Computed values

Compound & Symmetry & Method & Remark & Result \\
\hline
Co$_2$AlO$_4$ & Imma & DFT-r2SCAN & - & largest atom-resolved magnetic moment 2.40 Bohr magnetons; magnetic polarization J 0.00 T; energy change from FM to the most stable non-FM ordering -22 meV per magnetic atom \\
Mn2CuB2 & P4/mbm & DFT-r2SCAN & - & largest atom-resolved magnetic moment 2.84 Bohr magnetons; magnetic polarization J 1.39 T; absolute spin polarisation at the Fermi level 7 %; energy change from FM to the most stable non-FM ordering 29.2 meV per magnetic atom \\
CoNb$_2$O$_6$ & P4$_2$/mnm & DFT-r2SCAN & - & largest atom-resolved magnetic moment 2.56 Bohr magnetons; magnetic polarization J 0.00 T; energy change from FM to the most stable non-FM ordering -5 meV per magnetic atom \\
Mg$_8$V$_5$O$_{16}$ & P1 & DFT-r2SCAN & - & largest atom-resolved magnetic moment 1.46 Bohr magnetons; magnetic polarization J 0.04 T; energy change from FM to the most stable non-FM ordering -16 meV per magnetic atom \\
NiRhF6 & R-3 & r2SCAN+U & - & largest atom-resolved magnetic moment 1.76 Bohr magnetons; magnetic polarization J 0.37 T; energy change from FM to the most stable non-FM ordering 5 meV per magnetic atom \\
SrCaCu(PO$_4$)$_2$ & P-1 & r2SCAN+U & - & largest atom-resolved magnetic moment 0.73 Bohr magnetons; magnetic polarization J 0.00 T; energy change from FM to the most stable non-FM ordering -1 meV per magnetic atom \\
CaTiF$_5$ & C2/c & r2SCAN+U+rVV10 & the magnetic order is undecided & largest atom-resolved magnetic moment 0.69 Bohr magnetons; magnetic polarization J 0.11 T; energy change from FM to the most stable non-FM ordering 0.0 meV per magnetic atom \\
Na$_2$CoGaO$_4$ & Pc & DFT-HSE06 & - & largest atom-resolved magnetic moment 2.93 Bohr magnetons; magnetic polarization J 0.00 T; energy change from FM to the most stable non-FM ordering -2 meV per magnetic atom \\
RbMnVO$_4$ & P6$_3$ & r2SCAN+rVV10 & - & largest atom-resolved magnetic moment 3.83 Bohr magnetons; magnetic polarization J 0.00 T; energy change from FM to the most stable non-FM ordering -22 meV per magnetic atom \\
BaCaCoN2 & P4/nmm & DFT-r2SCAN & - & largest atom-resolved magnetic moment 2.07 Bohr magnetons; magnetic polarization J 0.00 T; energy change from FM to the most stable non-FM ordering -25 meV per magnetic atom \\
Sc$_4$FeAl$_3$ & P4/mmm & DFT-r2SCAN & the magnetic order is undecided & largest atom-resolved magnetic moment 2.25 Bohr magnetons; magnetic polarization J 0.08 T; absolute spin polarisation at the Fermi level 17 %; energy change from FM to the most stable non-FM ordering 2 meV per magnetic atom \\
CaYMn$_4$Ge$_4$ & P4/mmm & DFT-r2SCAN & - & largest atom-resolved magnetic moment 3.57 Bohr magnetons; magnetic polarization J 0.00 T; absolute spin polarisation at the Fermi level 0.00 %; energy change from FM to the most stable non-FM ordering -120 meV per magnetic atom \\
Dy$_2$Mo$_2$O$_7$ & Fd-3m & DFT-r2SCAN & 4f moments left out & largest atom-resolved magnetic moment 1.14 Bohr magnetons; magnetic polarization J 0.35 T; absolute spin polarisation at the Fermi level 100 %; energy change from FM to the most stable non-FM ordering 29 meV per magnetic atom \\
beta-K$_2$AgF$_4$ & - & DFT-r2SCAN & the magnetic order is undecided & largest atom-resolved magnetic moment 0.56 Bohr magnetons; magnetic polarization J 0.10 T \\
Li3Co2FeO6 & C2/m & r2SCAN+U & the magnetic order is undecided & largest atom-resolved magnetic moment 0.93 Bohr magnetons; magnetic polarization J 0.12 T; energy change from FM to the most stable non-FM ordering 0.0 meV per magnetic atom \\
Sc5Co & C2/m & DFT-r2SCAN & - & largest atom-resolved magnetic moment 1.28 Bohr magnetons; magnetic polarization J 0.08 T; absolute spin polarisation at the Fermi level 34 %; energy change from FM to the most stable non-FM ordering 8 meV per magnetic atom \\